First-principles data

RPBE-D3//r2SCAN+rVV10 run on benzaldehyde adsorbed on amorphous SiO2 with 4.1 OH per nm², coverage 0.69 per nm², reacted: its O on 1 Si, 1 of its C on 1 O, inserted into a surface bond, and in the surface 1 Si-O bond opened (remark: the same calculation in r2SCAN+rVV10 missed its lab check; one small patch, and a learned potential made the glass; the surface is metastable, as it has a lower form; other products may be lower) finished: reactive adsorption energy from the gas (negative if exothermic) = -1.05 eV
optB88-vdW//rev-vdW-DF2 run on HCHO adsorbed on the Ru (10-15) facet (remark: the same calculation in rev-vdW-DF2 missed its lab check) finished: adsorption energy (negative if bound) = -1.79 eV, formation energy (against CH4(g), H2O(g) and H2(g)) = 0.48 eV
transition-state theory on rev-vdW-DF2//r2SCAN+rVV10 run on bare Si(100) in the p(2×2) buckled-dimer reconstruction, SiH4 adsorbed, lateral cell area 1.18 nm², under 10 Pa of gas (remark: this method missed its lab check on desorption) finished: log10 of the equilibrium fractional coverage by the intact molecule, ignoring reactions (250 °C) = -7.4
transition-state theory on rev-vdW-DF2//r2SCAN+rVV10 (no better than guessing on published processes) run on clean W(110) compared with amorphous TiO2 with an OH density of 4.1 nm⁻², initial uptake of tetrakis(dimethylamido)hafnium after the inhibitor butanal (100 Pa; a layer with a one-molecule gap in each cell wherever it stays), under 10 Pa of precursor (remark: this method missed its lab check on sticking probabilities; first steps on ideal surfaces, not a film's selectivity; one patch of a glass that a learned potential made; this approach missed its lab check on selectivity; uptake on TiO2 is rough; uptake on W(110) may be too high) finished: log10 of the uptake rate on W(110) over that on TiO2 (150 °C) = -7.2, log10 of the uptake rate on W(110) over that on TiO2 (250 °C) = -7.9, log10 of the uptake rate on W(110) over that on TiO2 (350 °C) = -8.3
DD-PBE0 on HSE06 geometries run on InGaZnO4 in P2/m, Co on Ga's site, Ga and Zn ordered in rows, charge +1, spin 3/2, about Cs symmetry, nucleus: O with 1 Co at 1.86 Å, 2 Zn at 2.01 Å and 1 Ga at 2.16 Å, 1.86 Å from the atom with the most spin (remark: the ground state is unsure; the sign means little, as η is near 1) finished: quadrupole coupling eQVzz/h of ¹⁷O = -4.60 MHz
r2SCAN run on a-In–Ga–Zn–O with cation ratio In:Ga:Zn = 2:1:2, Zn atom (bonded to 4 O; 2.13 Å from the defect) at an O vacancy (charge +2; the missing O was bonded to 3 In and 1 Zn; nearest metals In at 2.1 Å, Zn at 2.1 Å, In at 2.3 Å, In at 2.7 Å and In at 3.3 Å) (remark: such values missed their lab check; a learned potential made the glass) finished: quadrupole coupling C_Q of ⁶⁷Zn = -18.9 MHz, field-gradient asymmetry η = 0.29
self-consistent HSE06 on r2SCAN+rVV10 geometries run on wurtzite Al0.67Sc0.33N(0001) sandwiched between short-circuited Ti-terminated TiB2(0001) electrodes, 8 cation monolayers, alloy ordered with zigzag chains of the minor cation, misfit taken up by straining the AlB2-type TiB2, atomically abrupt interfaces, no domain walls (remark: not checked against measurements; the electrode is strained by up to 6.8%; sensitive to spin; a hybrid is unreliable in the metal) finished: out-of-plane electric field in the film (negative if it opposes the polarization) = 7.5 MV/cm
LAK + defect scattering theory run on Zr2Si in I4/mcm, off-center O on Si's site (remark: not checked against measurements) finished: residual resistivity in the dilute limit (averaged over directions) = 37.2 μΩ cm per at.%
r2SCAN+rVV10 run on amorphous Y2Si2O7, reaction Si-O + H2O → Si-OH + H-O of one molecule with one Si-O bond, at one 1.62 Å bond picked for a low transition state, with the attacked Si bonded to 4 O, and the leaving O to 1 Si and 2 Y at angles of 94° and 126° to the bond, in the product (remark: a learned potential made the glass; other bonds change too; the attacked bond doesn't fully break) finished: distance from the attacked Si to the leaving O = 1.74 Å, distance from the attacked Si to the molecule's O = 1.83 Å, distance from the molecule's O to the transferred H = 2.04 Å, distance from the leaving O to the transferred H = 0.97 Å
ωB97M-V//ωB97X-D3(BJ) run on gaseous SnH3, name: tin trihydride finished: change in the cation's energy on relaxing from the neutral's geometry = -0.81 eV, change in the anion's energy on relaxing from the neutral's geometry = -0.52 eV
r2SCAN with HSE06 band edges run on ordered Ga0.125Al0.875N in Cm, point defect B_i, ordered structure, atoms exchanged with the bulk elements (remark: a lower state may be missing; not checked against measurements) finished: formation energy with Fermi level in mid gap = 4.87 eV, most stable charge with Fermi level in mid gap = 2 e
PBE0-D3(BJ)//ωB97X-D3(BJ) run on Cl⁻ formation from gaseous VOCl3 by electron-induced ion-pair dissociation, leaving VOCl2⁺ (remark: not checked against measurements) finished: thermochemical threshold energy at 0 K = 9.64 eV
r2SCAN on r2SCAN+rVV10 geometries run on pristine platinum (111) substrate, surface Pt atom (bonded to 9 Pt, and to Ru of the adsorbate; 0.1 Å above the adsorbate-free surface's top heavy atom) beside the adsorbed product of the step RuO4 → RuO3* + O*, coverage 0.94 × 10¹⁴ cm⁻² (remark: the program warned about the relaxation's electronic state; the product may have lower forms) finished: Bader charge of Pt (ground state) = -0.11 e, Bader charge of Pt (with the core hole, counting its charge) = -0.07 e
ωB97X-D3(BJ) run on gaseous SiHFCl2⁺, doublet, cation of: dichlorofluorosilane finished: Hirshfeld spin population on the F atom = 0.00, Hirshfeld spin population on each Cl atom = 0.49
r2SCAN-D4//ωB97X-D3(BJ) run on H⁻ formation from gaseous GaH3 by electron-induced ion-pair dissociation, leaving GaH2⁺ (remark: not checked against measurements) finished: thermochemical threshold energy at 0 K = 9.80 eV
HSE06 on r2SCAN geometries run on a-In–Ga–Zn–O with cation ratio In:Ga:Zn = 1:1:2, O atom (bonded to 2 Ga; to 3 Ga without the defect; 1.70 Å from the defect) at interstitial H (charge -1; as a hydroxyl; nearest metals Zn at 2.3 Å, Zn at 2.4 Å, In at 2.5 Å, Ga at 2.6 Å and Ga at 2.8 Å) (remark: such values missed their lab check; a learned potential made the glass; it may ionize in a larger cell; metals trap two of the electrons, and in HSE06 such forms are almost never as stable as charge +1) finished: quadrupole coupling C_Q of ¹⁷O = -4.73 MHz